DFT results

## Y_i in amorphous Ta50C25N25, inserted into the largest voids, then relaxed, average over sites
r2SCAN results
remark: not checked against measurements; a learned potential made the glass; an estimate, as the glass settled further at some sites
E_sol vs. bulk Y: -0.40 eV

## tetragonal TiTaN2 in I4_1/amd, #141, H at a vacancy trap on the Ti sublattice, H with 1 N neighbours, host N displaced off lattice sites, vacancy formation included, H from H2 gas, removed Ti referenced to the pure element
r2SCAN results
remark: not checked against measurements; the real crystal is probably full of vacancies, unlike this ideal one
energy of solution ΔE_sol (ZPE not included): 1.83 eV
solution energy E_sol including zero-point energy: 2.03 eV

## Ru2Al3 in I4/mmm, Zn on Ru's site
RPBE on r2SCAN geometries results
remark: not checked against measurements
solution energy of Zn relative to bulk Zn and bulk Ru: 1.58 eV

## WN in Pm-3m, interstitial Re
RPBE on r2SCAN geometries results
remark: not checked against measurements; it pushes an atom of W off its site
E_sol(Re) vs. bulk Re: 1.65 eV